DFT results

At the r2SCAN+rVV10 level, the etch step (*Ge)2(*SiH)Ge• + CH2F2(g) → (*Ge)2(*SiH)GeF + CH2F(g) (the dangling bond taking F from CH2F2) on dimerized Si0.5Ge0.5(100)-(2×1) with all dimer atoms singly capped by hydrogen (1.22 nm² supercell) (remark: its k-points omit Γ, so the gap may be too wide; one random arrangement of the alloy) shows a calculated band gap of the thin slab before the reaction step, including surface states of 0.89 eV, a calculated band gap of the thin slab at the transition state, including surface states of 0.72 eV and a calculated thin-slab band gap including surface states after the reaction step and removal of any gaseous product of 1.65 eV.

At the HSE06-D3(BJ)//r2SCAN+rVV10 level, the etch step (*Ge)Ge(OH)3 + H2O(g) + NH3(g) → *GeH + Ge(OH)4(g) + NH3(g) (H2O breaking the last Ge-Ge back bond, with NH3 as the proton's relay; once the site has reacted with 2 H2O) on germanium (100) surface in the 2×1 reconstruction with one hydrogen atom at each end of every dimer (1.28 nm² supercell) (remark: its k-points omit Γ, so the gap may be too wide) shows a calculated band gap of the thin slab before the reaction step, including surface states of 1.86 eV, a highest occupied orbital energy of the initial slab on the absolute vacuum scale of -5.09 eV and a lowest unoccupied orbital energy of the initial slab on the absolute vacuum scale of -3.23 eV.

At the HSE06-D3(BJ)//r2SCAN+rVV10 level, the etch step (*O)SnF3 + H2O(g) → *OH + SnF3(OH)(g) (H2O breaking the last Sn-O back bond; once the site has reacted with 2 HF; Sn in place of the reacting Si atom; the site also has a dative bond to *OH) on α-cristobalite SiO2(101) with 4.9 single silanols per nm² (1.63 nm² cell) (remark: other bonds change too) shows a calculated thin-slab band gap including surface states after the reaction step and removal of any gaseous product of 7.25 eV, a vacuum-aligned highest occupied level of the product slab, free of gaseous products of -8.52 eV and an E_LUMO − E_vac of the slab (after the step, any gaseous product desorbed) of -1.27 eV.

According to HSE06-D3(BJ)//r2SCAN+rVV10, the etch step NF3(g) → F (on 2 Zn) + NF2 (on 1 O) (NF3 breaking its N-F bond) on adsorbate-free amorphous InGaZnO4 (1.16 nm² supercell) (remark: one patch of a glass that a learned potential made) has a calculated band gap of the thin slab before the reaction step, including surface states of 2.99 eV, a highest occupied orbital energy of the initial slab on the absolute vacuum scale of -8.03 eV, a lowest unoccupied orbital energy of the initial slab on the absolute vacuum scale of -5.04 eV, a calculated band gap of the thin slab at the transition state, including surface states of 2.96 eV and a calculated post-reaction thin-slab bandgap (products adsorbed, surface states included) of 2.90 eV.

According to HSE06-D3(BJ)//r2SCAN+rVV10, the reaction Si-H* + Ge(OEt)4 → Si-Ge(OEt)3* + EtOH (ligand exchange on a hydrogen-ended surface) on H-saturated Si(100)-2×1 (two H per dimer, one on each Si) (1.18 nm² surface cell) (remark: its k-points omit Γ, so the gap may be too wide) has a calculated thin-slab band gap including surface states before the reaction of 2.12 eV, a top of the slab's occupied states referenced to vacuum before the step of -5.50 eV, a position of the initial slab's lowest empty electronic state relative to E_vac of -3.38 eV, a calculated thin-slab band gap including surface states after the reaction and removal of any gaseous product of 2.13 eV, a vacuum-aligned highest occupied eigenvalue of the slab in the final state without any gas-phase product of -5.39 eV and a vacuum-referenced LUMO level of the slab after the step and desorption of any gaseous product of -3.27 eV.

According to HSE06-D3(BJ)//r2SCAN+rVV10, the reaction O-H* + O-Al(OMe)2* → (O)2Al(OMe)* + MeOH (later ligand exchange; following O-H* + Al(OMe)3 → O-Al(OMe)2* + MeOH; the grafted Al is bonded to one O and two OH of the surface) on α-Al2O3(0001) bearing 15.3 bridging OH per nm² (hydroxylated) (1.37 nm² surface cell) has a calculated thin-slab band gap including surface states before the reaction of 5.64 eV, a top of the slab's occupied states referenced to vacuum before the step of -6.54 eV, a position of the initial slab's lowest empty electronic state relative to E_vac of -0.90 eV, a calculated thin-slab band gap including surface states at the transition state of 5.65 eV, a calculated thin-slab band gap including surface states after the reaction and removal of any gaseous product of 5.74 eV and a vacuum-aligned highest occupied eigenvalue of the slab in the final state without any gas-phase product of -6.62 eV.